We ran r²SCAN+rVV10 on Mg27Te17Se6S4 (F-43m) and found that its net moment is 0.0 μB/atom. We ran r2SCAN on CrFeCo4Si2 (P4/mmm) and found that its volume is 11 Å³/atom. We ran HSE06 on HfSn2O6 (Pmmm) and found that its computed least direct gap is 3.27 eV and its computed band gap with spin-orbit coupling is 3.27 eV. We ran r²SCAN+rVV10 on BaScON (P4/nmm) and found that its net moment is 0.0 μB/atom.